crystal; space group; case; functional; remark; result
ordered Ga0.875Al0.125As; F-43m, #216; K dopant on a Ga site, an ordered alloy, on the 24g site with 4 As neighbours at a mean 2.46 Å; r²SCAN with HSE06 band edges; a further charge may be stable; "highest stable charge 0.00 e; lowest stable charge -2 e"
initially bare tetragonal SrTiO3(001), TiO2-ended, after adsorbing 14.9 HCl per nm²; -; removal of one surface atom as TiCl4(g), 1.21 nm² cell; RPBE//r²SCAN+rVV10; "not checked against measurements; a rebuilt layer, which a real surface needn't reach; an upper bound"; removal energy (at the easiest site found, with any ligands taken from the surface) -0.37 eV
gallium arsenide (GaAs); -; C dopant on an As site, charge -1; PBEsol (partly with r²SCAN force constants) + T-matrix; "not checked against measurements; the defect's scattering is probably a little low; a charged defect's resonance can depend on the cell's size"; lowest resonant phonon-scattering frequency (sharp or broad, from the scattering phase shifts) 3.2 THz
the transition state of the gas-phase protolysis Ni(acac)2 + HI → Ni(acac)I + Hacac; -; "triplet path; Hacac: acetylacetone (enol), acac: acetylacetonate"; ωB97X-V; -; "Ni-O distance (breaking bond) 1.96 Å; Ni-O Mayer bond order (breaking bond) 0.85; H-I distance (breaking bond) 1.87 Å; H-I Mayer bond order (breaking bond) 0.66; Ni-I distance (forming bond) 3.84 Å; Ni-I Mayer bond order (forming bond) 0.06"
product complex of Sn(N(CH3)2)4 + HI → Sn(N(CH3)2)3I + HN(CH3)2 (gas-phase protolysis); -; singlet; ωB97M-V//ωB97X-D3(BJ); not checked against measurements; enthalpy at 298 K relative to the separated reactants -146.6 kJ/mol
N on O's site near the interface of amorphous Al2O3 on ZnO(11-20); -; 2.3 Å into the ZnO from interface 1; hybrid DFT (HSE06); "one site in one model; this method missed its lab check"; "transition level above valence band of ZnO (+3/+2) 0.51 eV; transition level above valence band of ZnO (+2/0) 1.41 eV; transition level above valence band of ZnO (0/-1) 1.56 eV"
alpha-cristobalite SiO2 (101) surface carrying 4.9 × 10¹⁴ single silanols/cm²; -; "band of the torsion of CH3 bonded to N (mixed with the skeletal bend at Hf bonded to three N and O; rock of CH3 bonded to N; 2 modes per cell) at the reacting site after the step Zn-O-H* + Hf(NMe2)4 → Zn-O-Hf(NMe2)3* + HNMe2 (earlier: ZnMe2 binds at O-H and loses Me as CH4, then H2O replaces the grafted group's Me with OH, releasing CH4), 1.6 nm² cell"; rev-vdW-DF2; "not checked against measurements; the product may have lower forms"; infrared intensity (per cell, field normal to the surface) 5.3 km/mol
the gas-phase ligand exchange Ti(CH3)2Cp2 + Zn(C2H5)2 → Ti(C2H5)(CH3)Cp2 + Zn(C2H5)(CH3); -; -; transition-state theory with Eckart tunneling on PW6B95-D3(BJ)//ωB97X-D3(BJ); not checked against measurements; "log10 of the rate constant in cm³ molecule⁻¹ s⁻¹ (100 °C, high-pressure limit) -27.6; log10 of the rate constant in cm³ molecule⁻¹ s⁻¹ (200 °C, high-pressure limit) -25.4; log10 of the rate constant in cm³ molecule⁻¹ s⁻¹ (300 °C, high-pressure limit) -23.9; log10 of the rate constant in cm³ molecule⁻¹ s⁻¹ (400 °C, high-pressure limit) -22.9"
gaseous TiF2(OH)2; -; name: difluorodihydroxotitanium; binary-encounter-Bethe (BEB) theory on G0W0 levels//ωB97X-D3(BJ); not checked against measurements; "peak total electron-impact ionization cross section 9.65 Å²; electron energy at the peak of the ionization cross section 104 eV"
4H-SiC; -; S dopant on a C site adjacent to the C self-interstitial, 4H polytype, charge +1, spin 1/2, on the hexagonal site of C, about C1 symmetry, nucleus: Si with 4 C at 1.86 to 1.89 Å, 2.25 Å from the atom with the most spin; hybrid DFT (HSE06); the isotropic part lacks core polarization; "principal ²⁹Si hyperfine value (smallest in size) -22.9 MHz; principal ²⁹Si hyperfine value (middle in size) -25.6 MHz; principal ²⁹Si hyperfine value (largest in size) -30.6 MHz"
α-Al2O3; -; Zn dopant on an Al site adjacent to a H interstitial, net spin 0 μB at charge 0 and 1 μB at charge -1, in a metastable form at charge 0; DD-r²SCAN; one charge is never the lowest (negative U); "mass-weighted displacement ΔQ between the charge states (0/-1) 2.62 amu^½ Å; largest displacement of an atom between the charge states (0/-1) 1.01 Å"
ScF3 (100) facet at its site of sixfold coordination; -; ligand transfer F* + TiCl4 → Cl* + TiFCl3, which hands Cl to a top Sc atom (originally bonded to 6 F), 1.62 nm² cell; rev-vdW-DF2//r²SCAN+rVV10; not checked against measurements; "adsorption energy before reaction (negative if bound) -1.23 eV; reaction energy (from the separated reactants to the separated products) -0.07 eV; reaction energy (from the separated reactants to the adsorbed products, before desorption) -0.63 eV; desorption energy of the gaseous product 0.56 eV"
Rh(acac)(cod) adsorbed on Rh(211) precovered with 7.3 CO per nm²; -; 1.78 nm² cell, acac: acetylacetonate, cod: 1,5-cyclooctadiene; rev-vdW-DF2; this method missed its lab check on clean surfaces; "adsorption energy (negative if bound) -2.04 eV; change in adsorption energy from the clean surface (positive if weaker) 1.47 eV"
a-In-Zn-O (cation ratio In:Zn = 1:3); -; "O atom (neighbours Zn at 1.91 Å (which has 4 O), Zn at 1.93 Å (4 O), Zn at 1.97 Å (4 O), In at 2.27 Å (6 O); 3.56 Å from the defect) at an O vacancy holding one H (charge +1; as H on metal; the missing O was bonded to 1 In and 3 Zn; nearest metals In at 1.8 Å, Zn at 2.1 Å, Zn at 2.2 Å, Zn at 2.2 Å and In at 3.3 Å)"; HSE06 on r²SCAN geometries; "such values missed their lab check; a learned potential made the glass"; "quadrupole coupling C_Q of ¹⁷O 2.34 MHz; field-gradient asymmetry η 0.76"
hydroxylated hexagonal La2O3(0001), with 10.0 OH per nm²; -; "band of the O-H stretch of weakly hydrogen-bonded OH bonded to three La (the higher in wavenumber of 2 such; 2 modes per cell) at the reacting site before the step O-H* + MoO2Cl2 → O-MoO2Cl* + HCl, 1.2 nm² cell"; rev-vdW-DF2; "such values missed their lab check in r2SCAN+rVV10; one of several forms of this termination"; harmonic wavenumber (intensity-weighted mean) 3654 cm-1
a-In-Ga-O (cation ratio In:Ga = 1:1); -; "Ga atom (bonded to 5 O; 2.36 Å from the defect) at an O vacancy holding two H (charge +2; as one H on metal and a hydroxyl; the missing O was bonded to 3 Ga; nearest metals Ga at 1.9 Å, Ga at 2.0 Å, Ga at 2.4 Å, In at 3.3 Å and Ga at 3.3 Å)"; DFT (r2SCAN); "not checked against measurements; a learned potential made the glass; without the cell's charged background, about 0.2 eV higher per unit of positive charge; with the core hole its sign may differ"; "initial-state Ga 1s binding-energy shift (relative to its element's mean in the defect-free film) 0.20 eV; initial-state Ga 1s binding-energy shift (relative to the same atom without the defect) 0.22 eV"
Nb4N3; I4/mmm; Ca migration by the vacancy mechanism, on Nb's site, paired with a vacancy of Nb, rich limits set by the pure elements or spontaneous vacancies, ignoring other compounds; optB86b-vdW on r²SCAN geometries; "the same calculation in r2SCAN missed its lab check; diffusion in real samples may be far faster"; "activation energy of diffusion with equilibrium vacancies (Nb-rich) 5.39 eV; activation energy of diffusion with equilibrium vacancies (N-rich) 3.38 eV"
zinc indium gallium oxide (ZnInGaO4); R3m, #160; Sr dopant on an In site, ordered model, charge -1, no free-carrier scattering, 1e20 defects/cm³; r²SCAN + T-matrix and Boltzmann transport; "this method missed its lab check on dopants that give free carriers; the defect's scattering is probably a little low; the real, disordered material conducts heat much less well"; "lattice thermal conductivity at 300 K (perpendicular to c) 25.5 W/(m K); lattice thermal conductivity at 300 K (along c) 16.4 W/(m K)"
amorphous Si3N4 with 4.3 × 10¹⁴ F/cm² and 4.3 × 10¹⁴ NH/cm²; -; etch step (*N)2(*NH)SiF + HF(g) + NH3(g) → (*N)2SiF2···*NH2 + NH3(g) (HF adding across the Si-N back bond (to *NH), with NH3 as the proton's relay), at the Si that starts bonded to F at 1.59, N at 1.69, N at 1.80 and N at 1.84 Å, 1.16 nm² cell; rev-vdW-DF2//r²SCAN+rVV10; "r2SCAN+rVV10 missed its lab check on barriers; its edge-sharing tetrahedra may be unusually reactive; one patch of a glass that a learned potential made; one site of one small amorphous model; other bonds change too; the surface is metastable, as it has a lower form"; "activation barrier (from the adsorbed state) 0.51 eV; transition-state energy (relative to the separated reactants) -0.88 eV; reverse barrier (from the adsorbed products) 2.47 eV; overall barrier (largest rise from any state to a later one, desorption included) 0.68 eV"
Ge–Si bond cleavage in GeH2(SiH3)-SiH3 (a cluster model of SiGe) by HF in aqueous solution; -; 6 further explicit waters, etchant at 1 mol/L, direct path with no adduct; PBE0-D3(BJ)/SMD//B3LYP-D4; "this method missed its lab check; the change with temperature is unreliable; ωB97M-V's barriers for Ge and SiGe are far above those from measured etch rates"; log10 of the Eyring rate per bond in s⁻¹ (80 °C, 1 mol/L of etchant) -13.8
amorphous Ga-Zn oxide (Ga:Zn = 1:1); -; "Ga atom (bonded to 5 O; 3.31 Å from the defect) at interstitial H (charge -1; as a hydroxyl; nearest metals Zn at 2.3 Å, Zn at 2.5 Å, Zn at 2.6 Å, Zn at 2.6 Å and Ga at 2.8 Å)"; LAK on r²SCAN geometries; "such values missed their lab check; a learned potential made the glass; metals trap two of the electrons"; quadrupole coupling C_Q of ⁷¹Ga 10.8 MHz
amorphous In-Ga-Zn oxide (In:Ga:Zn = 4:1:1); -; "In atom (with a share of the trapped electrons; neighbours O at 2.16, 2.16, 2.21, 2.23 and 2.26 Å; nearest metal Ga at 2.93 Å; 3.87 Å from the defect) at interstitial H (charge -1; as a hydroxyl; nearest metals In at 2.4 Å, Ga at 2.5 Å, In at 2.5 Å, In at 2.6 Å and Zn at 2.7 Å)"; DFT (r2SCAN); "a learned potential made the glass; it may ionize in a larger cell; metals trap two of the electrons, and in HSE06 such forms are almost never as stable as charge +1; includes a lasting rearrangement of the glass"; gain of s electrons in the atom's sphere (relative to the same atom without the defect) 0.06
molybdenum phosphide (MoP); P-6m2, #187; Mg dopant on a Mo site; DFT (r2SCAN); -; "Bader charge of Mg 1.66 e; magnetic moment of Mg 0 μB; relaxation volume 5.3 Å³; shortest Mg-P distance 2.54 Å; shortest Mg-Mo distance 3.17 Å"
bare Re(0001); -; ordered monolayer of the phosphonic acid C8H19O3P (R-PO(OH)2 → RPO3H* + ½ H2, R = octyl), 5.08 molecules per nm², 1 per cell; r²SCAN+rVV10 on rev-vdW-DF2 geometries; "this kind of calculation missed its lab check; such changes were mostly too negative"; change in work function on coating -2.78 eV